DFT results

compound; symmetry; case; method; result
triclinic Ti13Ni2 intermetallic; P-1; (0 1 0) face, 12.8-Å-thick slab; HSE; workfunction 3.36 eV
tetragonal Ru3RhAl4 intermetallic; I4/mmm; (1 0 0) face, 6.3-Å-thick slab; r²SCAN; "nearest-neighbor distance averaged over all atoms 2.551 Å; separation of the film's two opposite outermost atomic planes 4.191 Å; minimum atomic pair distance r_min 2.538 Å"
triclinic palladium arsenide Pd3As; P1; Pb_As, substituted fraction x = 1/8; HSE12; electronic DOS in a window of about ±0.4 eV centered on the Fermi energy 0.295 states/eV per atom
tetragonal titanium nickel platinum germanide Ti2NiPtGe2; P-4m2; -; r²SCAN; "G_H 78.57 GPa; polycrystalline Young's modulus (Hill) 202.9 GPa; ΔE_mix vs. F-43m TiPtGe and F-43m TiNiGe 21.06 meV atom⁻¹; Hill-averaged Poisson ratio 0.291; longitudinal acoustic velocity (polycrystalline average) 5.617 km s⁻¹; aggregate shear-wave velocity V_S 3.048 km s⁻¹"